Computed values

According to r²SCAN, La3Ni7Rh2 (R-3m) has a total magnetic moment per atom of 0.2 Bohr magnetons per atom.
At the r²SCAN+rVV10 level, Ba6As3S (P21/c) shows a total magnetic moment per atom of 0.1 Bohr magnetons per atom.
According to r²SCAN+rVV10, Cs5Ti2S6 (C2/c) has a total magnetic moment per atom of 0.1 Bohr magnetons per atom.
At the r²SCAN level, V6PtGa (Amm2) shows a total magnetic moment per atom of 0.0 Bohr magnetons per atom.
According to r²SCAN+rVV10, K6Tl3Cl14 (P3) has a total magnetic moment per atom of 0.0 Bohr magnetons per atom.
According to r²SCAN, ScNi4Cu (F-43m) has a total magnetic moment per atom of 0.1 Bohr magnetons per atom.
According to r²SCAN, Fe3Ni5 (Cmmm) has a total magnetic moment per atom of 1.5 Bohr magnetons per atom.
At the r²SCAN+rVV10 level, NbVS5 (P21/m) shows a total magnetic moment per atom of 0.2 Bohr magnetons per atom.
At the r²SCAN+U+rVV10 level, KCuFeCl5 (C2/c) shows a total magnetic moment per atom of 0.6 Bohr magnetons per atom.
According to r²SCAN+U, RbKCoO3 (P21/m) has a total magnetic moment per atom of 0.0 Bohr magnetons per atom.
According to r²SCAN, Fe2Ni9Sb (P4/mmm) has a total magnetic moment per atom of 0.0 Bohr magnetons per atom.
According to r²SCAN+rVV10, Na2Ag3Cl8 (C2/m) has a total magnetic moment per atom of 0.0 Bohr magnetons per atom.
According to r²SCAN+U, Fr2Np2O7 (C2/m) has a total magnetic moment per atom of 0.0 Bohr magnetons per atom.
According to r²SCAN, La2FeIr4P3 (P-4m2) has a total magnetic moment per atom of 0.0 Bohr magnetons per atom.
At the r²SCAN+U level, CaYMo2O6 (Pm) shows a total magnetic moment per atom of 0.0 Bohr magnetons per atom.
According to r²SCAN, ThVB4 (Cmmm) has a total magnetic moment per atom of 0.0 Bohr magnetons per atom.
According to r²SCAN+U, BaMo(BO3)2 (P-1) has a total magnetic moment per atom of 0.0 Bohr magnetons per atom.
According to r²SCAN, CrMnP2 (P21/m) has a total magnetic moment per atom of 0.0 Bohr magnetons per atom.
According to r²SCAN, Ag3AuIn3O8 (P-1) has a total magnetic moment per atom of 0.0 Bohr magnetons per atom.
According to r²SCAN+U, Rb2SrPuBr6 (P21/c) has a total magnetic moment per atom of 0.6 Bohr magnetons per atom.
At the r²SCAN level, Ba2RuOsO6 (R-3m) shows a total magnetic moment per atom of 0.0 Bohr magnetons per atom.
At the r²SCAN+rVV10 level, K3Sc3NpS8 (R-3m) shows a total magnetic moment per atom of 0.0 Bohr magnetons per atom.
According to r²SCAN+rVV10, K2CaUSe4 (P2/m) has a total magnetic moment per atom of 0.2 Bohr magnetons per atom.
According to r²SCAN+U+rVV10, RbKCoBr4 (P21/m) has a total magnetic moment per atom of 0.0 Bohr magnetons per atom.